Simulation summary

| crystal | space group | case | theory | remark | result |
|---|---|---|---|---|---|
| a-InZnO (In:Zn = 1:3) | - | O atom (bonded to 4 Zn; 3.81 Å from the defect) at an O vacancy holding one H (charge +1; as H on metal; the missing O was bonded to 1 In and 3 Zn; nearest metals Zn at 1.9 Å, In at 2.1 Å, Zn at 2.3 Å, Zn at 2.8 Å and Zn at 3.2 Å) | DFT-r2SCAN | such values missed their lab check; a learned potential made the glass | ¹⁷O NMR quadrupolar coupling parameter C_Q 1.36 MHz; quadrupolar asymmetry parameter η_Q 0.80 |
| the reaction MoCp(CO)2(NO)* → Mo(cyclo[CCHCHCHCH])(CO)2(NO)* + H* on Mo(110) precovered with 1.7 (Cp) per nm² | - | 1.75 nm² cell | rev-vdW-DF2 | the barrier may be too high, as the path starts above the reactants' lowest state | breaking C-H bond distance at the TS 1.57 Å; imaginary frequency of the transition state (magnitude, rigid slab) 856 cm-1; net charge on the adsorbate at the saddle point (Bader partitioning) -3.20 e; ΔZPE‡ (forward) -0.17 eV |
| Y3Al5O12 garnet | - | In substituting for Y | DFT-r2SCAN | - | number of unpaired electrons (q = +1) 1; number of unpaired electrons (q = 0) 0.0 |
| the gas-phase dissociation TaCl4(NH2) → TaCl4 + NH2 | - | - | PBE0-D3(BJ)//ωB97X-D3(BJ) | not checked against measurements | BDE(0 K) 3.58 eV |
| gas-phase silyl group transfer between HfCl4 and SiH4 producing Hf(SiH3)Cl3 and HCl | - | - | transition-state theory with Eckart tunneling on PW6B95-D3(BJ)//ωB97X-D3(BJ) | not checked against measurements | decadic logarithm of the reaction rate constant in cm³ per molecule per second at 100 °C in the high-pressure limit -40.2; decadic logarithm of the reaction rate constant in cm³ per molecule per second at 200 °C in the high-pressure limit -34.3; decadic logarithm of the reaction rate constant in cm³ per molecule per second at 300 °C in the high-pressure limit -30.3; decadic logarithm of the reaction rate constant in cm³ per molecule per second at 400 °C in the high-pressure limit -27.5 |
| wurtzite ZnO | P63mc | N on O's site next to N on O's site, charge +1, spin 1/2, about C1 symmetry, nucleus: Zn with 3 O at 1.92 to 1.93 Å and 1 N at 2.11 Å, 2.82 Å from the atom with the most spin | r²SCAN on HSE06 geometries | this charge is never the stable one | C_Q(⁶⁷Zn) 39.9 MHz; integrated spin magnetization in the atom's Voronoi volume 0.027 electrons |
| gaseous B(CH2Ph)Cl2⁺ | - | doublet, cation of: (benzyl)dichloroborane | ωB97X-D3(BJ) | - | Hirshfeld N_α − N_β for each Cl atom 0.01 |
| bare, step-free CsCl-type NiAl(111) surface with Al as the terminating layer | - | 1×1 surface unit cell | PBEsol + Boltzmann transport | the same calculation in r2SCAN missed its lab check on pure metals | diffusivity of surface scattering, 1 - p (0 if perfectly specular) 0.767; (ρ − ρ_bulk)·d per surface of a thick film 12.01 μΩ cm nm; degree of diffuse electron scattering 1 - p without relaxation (0 when purely specular) 0.772; thickness-normalized surface resistivity contribution, Δρ·t per surface, thick film, hypothetical perfectly diffuse surface 15.65 μΩ cm nm |
| perovskite SrHfO3 with 6 Sr replaced by Ca in a supercell of 8 formula units | - | 1 SQS cell, unstressed, sp. gr. P21/m, a_pc ≤ b_pc ≤ c_pc, monodomain, 0 K, const. strain | DFT-PBEsol | not checked against measurements | dielectric constant along a between fields of ±1 MV/cm 37.8; field-induced polarization along a at 1 MV/cm 3.26 μC/cm²; energy stored per unit volume at 1 MV/cm in the a direction 1.63 J/cm³ |
| the gas-phase reaction ZrCl4(NH3) → ZrCl4 + NH3 | - | - | a collision-limit estimate on r²SCAN-D4//PBE0-D3(BJ) | not checked against measurements | log₁₀ of the upper-bound high-pressure-limit rate coefficient in s⁻¹ at 200 °C 7.1; log₁₀ of the upper-bound high-pressure-limit rate coefficient in s⁻¹ at 300 °C 8.7; log₁₀ of the upper-bound high-pressure-limit rate coefficient in s⁻¹ at 400 °C 9.9 |
| a-GaZnO (Ga:Zn = 1:5) | - | Ga atom (with a share of the trapped electrons; neighbours O at 1.84, 1.89 and 1.96 Å; nearest metal Zn at 2.35 Å; 3.86 Å from the defect) at interstitial H (charge -1; as a hydroxyl; nearest metals Zn at 2.4 Å, Zn at 2.4 Å, Zn at 2.4 Å, Ga at 2.9 Å and Zn at 2.9 Å) | DFT-r2SCAN | not checked against measurements; a learned potential made the glass; metals trap two of the electrons, and in HSE06 such forms are almost never as stable as charge +1; without the cell's charged background, about 0.2 eV higher per unit of positive charge; with the core hole its sign may differ | initial-state Ga 1s binding energy relative to the average for gallium in the defect-free film -0.35 eV; Ga 1s binding energy shift in the initial-state approximation, relative to the same atom without the defect -0.89 eV |
| gas-phase ion-pair formation e⁻ + SnH2(CF3) → SnH2⁺ (as loosely held pieces) + CF3⁻ + e⁻ | - | - | CCSD(T)//ωB97X-D3(BJ) | not checked against measurements | E_th (thermochemical, 0 K) 7.63 eV |
| cubic indium sesquioxide | - | Re substituting for In, ground-state structure at each charge state q | DD-r²SCAN | the supercell may bias an open shell's anisotropy; not checked against measurements | lowest principal value of the force dipole tensor at defect charge q = +3, Fermi level at the top of the valence band (positive when it dilates the crystal) 0.1 eV; intermediate principal component of the defect elastic dipole in charge state +3, Fermi energy at the valence-band maximum, positive for a defect that expands the host 1.8 eV; highest principal component of the elastic dipole tensor, P_max (charge state +3, Fermi level at the valence band maximum, positive for expansion of the host) 2.6 eV |
| silicon (001) (clean, 2x1 reconstruction) | - | band of the bend of SiH bonded to C and two Si (mixed with the C-Si stretch of SiH3 bonded to C; skeletal bend at C bonded to four Si; the higher in wavenumber of 2 such; one mode per cell) at the reacting site after the step SiH4(g) → SiH3* + H* (at the two atoms of one dimer (bare Si and bare C)), slab model with a cell area of 2.4 nm² | r²SCAN+rVV10 | the structure has an imaginary mode, so may not be a minimum; the product may have lower forms | share of the assigned vibration in the band 39 % |
| gas-phase ligand-exchange reaction BBr3 + AlCl3 → BBr2Cl + AlBrCl2 | - | - | ωB97X-D3(BJ) | - | TS entropy at 298 K and 1 bar relative to separated reactants (singlet pathway, step 2 of 2) -163.9 J/(mol K); zero-point energy contribution to the transition-state enthalpy relative to the separated reactants (singlet pathway, step 2 of 2) 1.2 kJ mol⁻¹ |
| gas-phase electron–SiCl3(OSiH3) collision process yielding the SiCl2(OSiH3)⁺ fragment ion, a neutral Cl atom and 2 free electrons | - | - | r²SCAN-D4//ωB97X-D3(BJ) | not checked against measurements | E_th (thermochemical, 0 K) 12.11 eV |